DFT results

baddeleyite-type HfO$_{2}$, C$_{O}$–W$_{Hf}$ pair, charge -1, at a 4-fold site of O, C1 symmetry, local vibrational mode: the only one, mainly a stretch of W-C; DFT (r2SCAN); mode kinetic energy fraction on the defect C: 0.89; kinetic energy fraction of the mode localized on a W neighbor at 1.86 Å from the defect C: 0.03
the gas-phase reaction YCp2(iPr) → YCp2 + iPr; CCSD(T)//PBE0-D3(BJ) (remark: not checked against measurements; the program warned about an electronic state); DH_298 (bond dissociation enthalpy): 261.7 kJ/mol
Si$_{0.5}$Ge$_{0.5}$(100) with OH on each dimer's Si and H on its Ge, on alternate sides of the row, with adsorbed CF$_{4}$, associative (non-dissociative) adsorption at 0.82 nm⁻²; HSE06-D3//r²SCAN+rVV10 (remark: not checked against measurements; one random arrangement of the alloy); adsorbate binding energy E$_{b}$ (more negative = stronger binding): -0.16 eV
the gas-phase ion-pair formation e⁻ + ScEtCl2 → ScCl2⁻ + C2H5⁺ + e⁻; ωB97M-V//ωB97X-D3(BJ) (remark: not checked against measurements); thermochemical threshold E$_{th}$(0 K): 9.28 eV
gas-phase dissociative ionization e⁻ + InCl2(SMe) → InCl2 + SMe⁺ + 2 e⁻; r²SCAN-D4//ωB97X-D3(BJ) (remark: not checked against measurements); thermochemical threshold E$_{th}$(0 K): 11.73 eV
Ca/Ti co-substituted wurtzite Al$_{0.67}$Sc$_{0.33}$N with cation-site fractions of 2.08% Ca and 2.08% Ti, 0 GPa, Al$_{30}$Sc$_{16}$TiCaN$_{48}$ quasirandom supercell, single configuration, one polar domain; DFT-LDA (remark: the same calculation in r2SCAN+rVV10 missed its lab check); piezoelectric strain coefficient d$_{33}$: 39.5 pm/V; piezoelectric strain coefficient d$_{31}$: -13.8 pm/V; piezoelectric strain coefficient d$_{15}$: -2.6 pm/V; substrate-clamped piezoelectric response d33,f along c: 17.16 pm/V
pristine Cu(111) compared to a-Ta$_{2}$O$_{5}$ with a surface OH density of 4.7 per nm², initial uptake of tetrakis(tert-butoxo)hafnium with no inhibitor, precursor gas at 10 Pa; transition-state theory on rev-vdW-DF2//r²SCAN+rVV10 (no better than guessing on published processes) (remark: this method missed its lab check on sticking probabilities; first steps on ideal surfaces, not a film's selectivity; one patch of a glass that a learned potential made; the limits are for a further step that takes 1 s or no time; the slab has a lower form; this approach missed its lab check on selectivity; uptake on Ta2O5 may be too high); lower estimate of log10 of the relative uptake rate, Cu(111) vs. Ta$_{2}$O$_{5}$, at T = 250 °C: -7.8; lower estimate of log10 of the relative uptake rate, Cu(111) vs. Ta$_{2}$O$_{5}$, at T = 350 °C: -9.7; log10(uptake rate on Cu(111) / uptake rate on Ta$_{2}$O$_{5}$) at 250 °C, upper limit: -4.9; log10(uptake rate on Cu(111) / uptake rate on Ta$_{2}$O$_{5}$) at 350 °C, upper limit: -5.4
the aqueous equilibrium [Sn(H2O)5]²⁺ + C2H8N2 ⇌ [Sn(C2H8N2)(H2O)2]²⁺ + 3 H2O, ligand, in any protonation state: ethylenediamine; ωB97M-V/SMD//B3LYP-D4 with no outer waters (remark: this method missed its lab check; the method's mean absolute error on like measurements is 8.1 log units); common logarithm of the equilibrium binding constant at 25 °C: 15.0; standard Gibbs free energy change for the reaction at 25 °C: -85.6 kJ/mol
CH$_{3}$NCH$_{2}$* → CH$_{3}$NCH* + H* step on the Al-terminated γ-TiAl(110) slab; harmonic transition-state theory on rev-vdW-DF2 (remark: this method missed its lab check on barriers); lg(k$_{fwd}$/s⁻¹) at 200 °C: 10.7; lg(k$_{fwd}$/s⁻¹) at 300 °C: 11.2; lg(k$_{fwd}$/s⁻¹) at 400 °C: 11.5; common logarithm of the rate constant of the back reaction in s⁻¹ per site, at 300 °C and unit coverages: 5.9; log10 γ at 300 °C, γ = reaction probability per gas-surface collision: 0.0
bare (110) face of tungsten, reaction Mo(NtBu)2(NMe2)2 → Mo(NtBu)(NMe2)2* + NtBu* (Mo(NtBu)2(NMe2)2 = bis(tert-butylimido)bis(dimethylamido)molybdenum) at a full inhibitor layer of acetylacetone (enol) (bound by Hacac → C5H7O2* + ½ H2; 2.7 per nm²), less one molecule per cell,, 1.48 nm² supercell, gas pressure 10 Pa; transition-state theory on optB88-vdW//r²SCAN+rVV10 (remark: not checked against measurements; the inhibitors move aside, over an unknown barrier; with estimated vibrations); lg(k/s⁻¹) for the reaction starting from the adsorbed state, 250 °C: -2.2
reaction Rh(acac)(CO)2(g) + 3/4 chd(g) → Rh(s) + 5/4 C6H6(g) + 4 CO(g) + 11/4 H2(g), acac: acetylacetonate, chd: 1,3-cyclohexadiene; r²SCAN+rVV10//rev-vdW-DF2 (remark: this method missed its lab check, putting depositions too far uphill); ΔE$_{elec}$ of reaction: 4.84 eV; Gibbs reaction energy at 200 °C, all gases at 1 bar each: 0.00 eV; Gibbs reaction energy at 300 °C, all gases at 1 bar each: -0.83 eV; Gibbs reaction energy at 400 °C, all gases at 1 bar each: -1.67 eV
half-Heusler MgPtSb (F-43m); DFT (r2SCAN) (remark: not checked against measurements); specific Sharvin conductance, (001) plane: 0.654 ×10¹⁵ S/m²; specific Sharvin conductance, (110) plane: 0.637 ×10¹⁵ S/m²; specific Sharvin conductance, (111) plane: 0.667 ×10¹⁵ S/m²; mean ballistic G/A, averaged over all planes: 0.653 ×10¹⁵ S/m²
initially bare TiN(100), then modified (N replaced by O: 8.4 per nm²), recoil ejection of Ti from the surface, kick along the outward normal to the Ti atom, which has 2 Ti-N and 3 Ti-O bonds to the surface and lies 0.36 Å below the highest atom, 0.71 nm² cell at 0 K; r²SCAN molecular dynamics (remark: not checked against measurements; the free atom's calculated spin isn't the real one's); estimated residual outward kinetic energy of Ti after escape, for a recoil energy of 6.922 eV: 0.36 eV; estimated residual outward kinetic energy of Ti after escape, for a recoil energy of 10.01 eV: 3.26 eV
cleavage of the AlCl–CF$_{3}$ bond in gas-phase Al(CF$_{3}$)Cl; B2GP-PLYP-D3(BJ)//ωB97X-D3(BJ) (remark: not checked against measurements); BDE at 0 K: 1.25 eV
Ga1 In1 O4 Zn1 (P2/m), v$_{Zn}$, Ga and Zn ordered in rows, charge -1, spin 1/2, about Cs symmetry, nucleus: In with 6 O at 2.13 to 2.21 Å, 2.2 Å from the atom with the most spin; r²SCAN on HSE06 geometries (remark: this charge is never the stable one; the isotropic part lacks core polarization); A$_{iso}$(¹¹⁵In): -140 MHz; anisotropic ¹¹⁵In hyperfine interaction constant b (A∥ = a + 2b): -1.07 MHz
Ru (P6$_{3}$/mmc), atomic carbon adsorbed on the (0001) surface, C in a mid-terrace hcp site, bound to 3 terrace Ru atoms, one C per 8.1 Å of step, close-packed A step (square microfacet), unreconstructed vicinal (01-19) surface, alternating A and B steps, mean terrace width 10.5 Å; DFT (PBEsol); perpendicular distance d$_{⊥}$ above the bulk-terminated terrace: 0.99 angstrom; closest C-Ru contact: 1.92 angstrom
α-cristobalite SiO2(101) with 4.9 single silanols per nm², reaction O-MoCl4* + SiH4 → O-MoHCl3* + SiH3Cl (ligand swap with a co-reactant; following O-H* + MoCl5 → O-MoCl4* + HCl; the grafted Mo is bonded to one O of the surface), 1.63 nm² cell; HSE06-D3(BJ)//r²SCAN+rVV10 with a ωB97M-V cluster correction (remark: not checked against measurements); energy barrier measured from the adsorbed state: 0.65 eV; E$_{TS}$ − E(separated reactants): 0.47 eV; reverse barrier from the adsorbed products: 1.05 eV; maximum uphill energy along the full pathway through desorption, from any state to any later one: 0.65 eV
gaseous Zr(SMe)4⁺, doublet, cation of: tetrakis(methanethiolato)zirconium; ωB97X-D3(BJ); zero-point energy correction: 4.288 eV
N2H4 adsorbed on Mo(110) precovered with 1.7 (CH3)3CN per nm², 1.75 nm² cell; rev-vdW-DF2 (remark: this method missed its lab check on clean surfaces); adsorption energy ΔE$_{ads}$ (exothermic negative): -1.64 eV
In-Zn-O in the amorphous phase (In:Zn at. ratio 2:1), Zn atom (bonded to 4 O; 2.98 Å from the defect) at an O vacancy holding two H (charge +2; as one H on metal and a hydroxyl; the missing O was bonded to 4 In; nearest metals In at 2.1 Å, In at 2.2 Å, In at 2.7 Å, In at 3.1 Å and In at 3.5 Å); DFT (r2SCAN) (remark: such values missed their lab check; a learned potential made the glass); ⁶⁷Zn NMR quadrupolar coupling parameter C_Q: 21.4 MHz; electric field gradient asymmetry parameter: 0.73
In-Ga-Zn oxide (amorphous, 3:1:2 metal atomic ratio), O atom (bonded to 3 In and 1 Zn; 3.77 Å from the defect) at interstitial H (charge -1; as H on metal; nearest metals Ga at 1.8 Å, In at 1.8 Å, Zn at 2.9 Å, In at 3.0 Å and In at 3.3 Å); DFT (r2SCAN) (remark: such values missed their lab check; a learned potential made the glass; usually not the lowest form at this charge); oxygen-17 quadrupolar coupling C_Q: -1.14 MHz; electric field gradient asymmetry parameter: 0.68
gaseous n-C5H12⁺, doublet, cation of: pentane; ωB97X-D3(BJ); minimum Hirshfeld charge on a single CH$_{3}$ group: 0.11 e; most positive CH$_{3}$ group charge (Hirshfeld): 0.21 e; minimum Hirshfeld charge on a single CH$_{2}$ group: 0.17 e; most positive CH$_{2}$ group charge (Hirshfeld): 0.26 e; minimum Hirshfeld spin population on a single CH$_{3}$ group: 0.02; max. Hirshfeld spin population per CH$_{3}$ group: 0.14
*SiHCl$_{2}$ → *SiHCl + *Cl over Cu(111); RPBE//rev-vdW-DF2; intrinsic activation energy of the surface step, from the adsorbed reactant: 0.43 eV
In-Ga-Zn oxide (amorphous, 1:1:4 metal atomic ratio), O atom (bonded to 1 In and 3 Zn; 3.27 Å from the defect) at interstitial H (charge -1; as a hydroxyl; nearest metals Zn at 2.4 Å, Zn at 2.6 Å, Zn at 2.6 Å, Ga at 2.7 Å and In at 2.7 Å); DFT (r2SCAN) (remark: such values missed their lab check; a learned potential made the glass; the structure isn't a minimum in HSE06; it may ionize in a larger cell; metals trap two of the electrons, and in HSE06 such forms are almost never as stable as charge +1); oxygen-17 quadrupolar coupling C_Q: 3.18 MHz; electric field gradient asymmetry parameter: 0.43
NH$_{3}$-aided breaking of the Si-Si bond by H2O under aqueous conditions in silicon modeled as the cluster SiH(SiH$_{3}$)$_{2}$-SiH$_{3}$, with 3 extra explicit water molecules and 1 M etchant, via an associative route; ωB97M-V/SMD//B3LYP-D4 (remark: this method missed its lab check); complexation free energy at 25 °C (reactant complex minus separated reactants): 30.1 kJ/mol; relative Gibbs energy of TS1 (Si-O formation, 25 °C, separated reactants taken as zero): 84.0 kJ/mol; relative Gibbs energy of intermediate 1 (adduct, 25 °C, separated reactants = 0): 73.7 kJ/mol; Gibbs free energy of TS2 (Si–Si bond cleavage) relative to the separated reactants at 25 °C: 101.9 kJ/mol; Gibbs free energy of the second intermediate (bond cleaved, new group on the central atom) relative to the separated reactants at 25 °C: 84.1 kJ/mol; Gibbs energy ΔG of transition state 3 (hydrogen transfer step) with respect to infinitely separated reactants at 25 °C: 88.7 kJ/mol
gaseous RhMeCl2⁺, doublet, cation of: dichloro(methyl)rhodium; ωB97X-D3(BJ) (remark: a ground state's spin is unsure); Rh Hirshfeld charge: 0.71 e; net Hirshfeld charge on the Me ligand: 0.19 e; least positive Hirshfeld charge at a single Cl center: 0.03 e; Hirshfeld charge of the most positive chlorine atom: 0.08 e; Hirshfeld spin on Rh: 0.70; Hirshfeld spin population on CH₃: -0.02
the gas-phase dissociative electron attachment e⁻ + SnF3(OH) → SnF3⁻ + OH; PBE0-D3(BJ)//ωB97X-D3(BJ) (remark: not checked against measurements); thermochemical threshold E$_{th}$(0 K): -0.55 eV
gaseous ZrBr, name: zirconium monobromide; binary-encounter-Bethe (BEB) theory on Hartree-Fock orbitals with an ωB97M-V threshold (remark: not checked against measurements; Hartree-Fock's electronic state may differ from DFT's; a ground state's spin is unsure); total electron-impact ionization cross section at the peak: 10.5 Å²; peak position of the electron-impact ionization cross section: 53 eV
electrode reaction [Co(OH)$_{2}$(H$_{2}$O)$_{4}$]⁺ + H⁺ + e⁻ ⇄ [Co(OH)(H$_{2}$O)$_{5}$]⁺ in aqueous media; PBE0-D3(BJ)/SMD//B3LYP-D4 with no outer waters (remark: the same calculation in ωB97M-V/SMD missed its lab check; the method's mean absolute error on like measurements is 0.38 V); E⁰ vs. standard hydrogen electrode: 2.06 V
Si, In$_{Si}$–Pt$_{Si}$ pair, charge state +1; DFT (r2SCAN) (remark: such values missed their lab check; one k-point can split like atoms by about 0.3 eV; the frozen core may make Si's shifts 10 to 20% too large); initial-state Si 2p core-level binding energy shift relative to the pristine crystal, averaged over 2 atoms at 3.0 Å from the defect center (lower value of 2 inequivalent site types at that distance): 0.56 eV; initial-state Si 2p core-level binding energy shift relative to the pristine crystal for an atom 3.0 Å from the defect center (higher value of 2 inequivalent site types at that distance): 0.64 eV; initial-state Si 2p BE shift vs. the perfect crystal (avg. of 3 atoms, 3.2 Å from defect center): 0.03 eV; initial-state Si 2p BE shift vs. the perfect crystal (avg. of 5 atoms, 4.0 Å from defect center): 0.30 eV; initial-state Si 2p BE shift vs. the perfect crystal (avg. of 3 atoms, 4.8 Å from defect center): 0.27 eV; initial-state Si 2p BE shift vs. the perfect crystal (avg. of 3 atoms, 4.9 Å from defect center): 0.22 eV
Al atom adsorbed on Al–Lu-terminated L12-Al$_{3}$Lu(100), most stable bulk-truncated termination; PBEsol + transition-state theory with r²SCAN vibrations (remark: the same calculation in r2SCAN missed its lab check on pure metals' adatoms); log10 of the single-defect diffusivity in cm² s⁻¹ at 300 °C: -4.3; log10(δD_s / cm³ s⁻¹) at 100 °C, stoichiometric crystal: -26.9; log10(δD_s / cm³ s⁻¹) at 300 °C, stoichiometric crystal: -21.0; log10(δD_s / cm³ s⁻¹) at 400 °C, stoichiometric crystal: -19.3
gaseous CoH(chd), name: (1,3-cyclohexadiene)hydridocobalt; r²SCAN-D4//ωB97X-D3(BJ) (remark: not checked against measurements); vertical ionization energy: 7.60 eV; adiabatic IE with rearrangement upon ionization: 6.88 eV; vertical electron affinity EA_v: 0.41 eV